Computed values

Task: estimate the HSE06 result for Ca2Pt3O8 in R-3m (temperature: 300).
Answer: lattice part of the thermal conductivity parallel to c at room temperature (Boltzmann transport theory, HSE06 hybrid DFT) 16.27 W/(m K)

Task: estimate the HSE06 result for thallium neptunium oxide (TlNpO4) in P2_1/c, no. 14 (temperature: 300).
Answer: lattice part of the thermal conductivity parallel to c at room temperature (Boltzmann transport theory, HSE06 hybrid DFT) 1.04 W/(m K)

Task: estimate the HSE06 result for hafnium tin oxide (HfSnO4) in Cmmm, no. 65 (temperature: 300).
Answer: lattice part of the thermal conductivity parallel to c at room temperature (Boltzmann transport theory, HSE06 hybrid DFT) 47.86 W/(m K)

Task: estimate the HSE06 result for sodium gallium tin phosphide (NaGaSnP2) in P6_3mc, no. 186 (temperature: 300).
Answer: lattice part of the thermal conductivity parallel to c at room temperature (Boltzmann transport theory, HSE06 hybrid DFT) 1.27 W/(m K)

Task: estimate the HSE06 result for Be2PN3 in Imm2, no. 44 (temperature: 300).
Answer: lattice part of the thermal conductivity parallel to c at room temperature (Boltzmann transport theory, HSE06 hybrid DFT) 148.68 W/(m K)

Task: estimate the HSE06 result for ZnWN2 in P3m1 (temperature: 300, grain: 100).
Answer: lattice part of the thermal conductivity parallel to c at room temperature (Boltzmann transport theory, HSE06 hybrid DFT) 10.82 W/(m K)

Task: estimate the HSE06 result for TlBaLaSi3O9 in P-1, no. 2 (temperature: 300).
Answer: lattice part of the thermal conductivity parallel to c at room temperature (Boltzmann transport theory, HSE06 hybrid DFT) 0.80 W/(m K)

Task: estimate the HSE06 result for beryllium niobium oxide (Be2Nb2O7) in P-1, no. 2 (temperature: 300).
Answer: lattice part of the thermal conductivity parallel to c at room temperature (Boltzmann transport theory, HSE06 hybrid DFT) 9.62 W/(m K)

Q: What does HSE06 give for platinum titanium oxide (Pt2TiO6) in P-31m, no. 162 (temperature: 300)?
A: The lattice part of the thermal conductivity parallel to c at room temperature (Boltzmann transport theory, HSE06 hybrid DFT) is 17.50 W/(m K).

Task: estimate the HSE06 result for actinium oxide (Ac2O3) in C2/m, no. 12 (temperature: 300).
Answer: lattice part of the thermal conductivity parallel to c at room temperature (Boltzmann transport theory, HSE06 hybrid DFT) 1.29 W/(m K)